Compound  Space group  System  Functional  Remark  Result  observed
InGaS₃  Cm, monoclinic  (010) surface plane, 5.7-Å-thick slab  PBEsol  -  electron affinity 4.71 eV  -
Cd₂HgS₂Te  P3m1, trigonal  (112̄0) surface plane, 4.3-Å-thick slab  HSEsol  -  ionization energy 6.23 eV  -
HfZrSiGeO₈  I4̄, tetragonal  -  PBEsol  -  elastic constant C44 78.57 GPa; highest zone-centre vibration of the computed cell 837.6 cm⁻¹; energy of mixing from HfZrGe2O8 and HfZrSi2O8 in the I-4 structure 5.174 meV/atom; Poisson's ratio (Hill average) 0.319; longitudinal speed of sound in a polycrystal 7.301 km/s; transverse speed of sound in a polycrystal 3.764 km/s  -
GaPb₂Sn₂  P2/c, monoclinic  (100) surface plane, 18.3-Å-thick slab  PBEsol  -  mean distance to the nearest neighbour 2.901 Å; distance between the film's outermost nuclei 15.45 Å; shortest distance between two atoms 2.815 Å  -
Li2TiO3  Immm  (010) surface, 7.9 Å film  PBEsol  -  electron affinity 2.90 eV  -
HfZr₂N₃  P3̄m1, trigonal  (101̄0) surface plane, 5.6-Å-thick slab  PBE  -  mean distance to the nearest neighbour 2.085 Å; distance between the film's outermost nuclei 4.258 Å; shortest distance between two atoms 2.035 Å  -
TiC  R3̄m, rhombohedral  neutral vacant titanium site (Va_Ti), 32-atom simulation cell, +3% equibiaxial strain parallel to (111)  PBEsol  -  mean outward shift of the defect site's first shell of neighbours 0.071 Å; largest shift of a host atom 0.072 Å  -
YScInN₃  P3m1, trigonal  neutral yttrium-on-scandium antisite defect (Y_Sc), 24-atom host supercell  PBEsol  -  computed widest gap near the Fermi level 1.065 eV; computed gap between filled and empty levels 1.065 eV  -
AlB2-type TiB2  P6/mmm  Sc substituting for Ti, 1 in 8  PBEsol  -  density of states within about 0.4 eV of the Fermi level 0.127 states/eV per atom  -
HfW₂NbO₈  P2/m, monoclinic  neutral vacant tungsten site (Va_W), 24-atom host supercell  PBE  -  density of states within about 0.4 eV of the Fermi level 0.317 states/eV per atom  -
YB₆  Pm3̄m, cubic  substitutional calcium impurity at the yttrium site (Ca_Y), substitution level 1/4  r2SCAN  -  density of states within about 0.4 eV of the Fermi level 0.106 states/eV per atom  -
ordered Zr₀.₅Ti₀.₅N  R3̄m, rhombohedral  neutral vacant titanium site (Va_Ti), 28-site supercell, all Δμ = 0 relative to the elemental phases  PBEsol  -  formation energy 3.50 eV  -
CuAu-type In₀.₅Ga₀.₅P  -  neutral vacant indium site (Va_In), 32-site supercell, all Δμ = 0 relative to the elemental phases  PBEsol  -  formation energy 3.90 eV  -
LiNbO₃  C2/m, monoclinic  -  HSE06  -  computed band gap 5.17 eV  LiNbO3 (trigonal, R3c): band gap = 4.0 eV
Ag3LiS2  Ibam  -  PBEsol  -  formation energy -0.36 eV/atom  -
NbRu2Al  Fm-3m  neutral Nb-on-Ru antisite, 32-atom cell, from the pure elements  optB88-vdW  doubtful: it includes the strain energy of another functional's geometry  formation energy 2.38 eV  -
low quartz (SiO₂)  -  (0001) surface plane, 5.5-Å-thick slab  LDA  -  ionization energy 8.29 eV  SiO2 (amorphous): ionisation energy = 9.4 eV
galena (PbS)  Fm-3m  (001) surface, 11.8 Å film  LDA  doubtful: it includes the strain energy of another functional's geometry  surface energy 0.31 J/m2  -
LiGaS₂  P3m1, trigonal  (112̄0) surface plane, 15.2-Å-thick slab  PBE  doubtful: it includes the strain energy of another functional's geometry  surface energy 0.18 J/m2  -
Ga2Al3As4Sb  R3m  (11-20) surface, 4.1 Å film  PBEsol  -  electron affinity 3.77 eV  -
LaIrGe3  I4mm  (100) surface, 11.2 Å film  r2SCAN  -  work function 4.01 eV  -
SnGeN2  Ima2  (010) surface, 11.5 Å film  r2SCAN  -  mean distance to the nearest neighbour 1.921 Å; distance between the film's outermost nuclei 9.762 Å; shortest distance between two atoms 1.730 Å  -
CuTe  Fm3̄m, cubic  (110) surface plane, 7.6-Å-thick slab  r2SCAN  doubtful: it includes the strain energy of another functional's geometry  surface energy 0.57 J/m2  -
W₃MoS₄O₄  Cm, monoclinic  -  PBE+D3(BJ)  -  mean distance from S to its 3 nearest neighbours 2.405 Å; mean distance from O to its 3 nearest neighbours 2.057 Å  -